DFT results

Task: estimate the HSE06 result for AlB2Ga5N8 [P3m1] (under 3 GPa).
Answer: computed direct gap Eg,dir 3.982 eV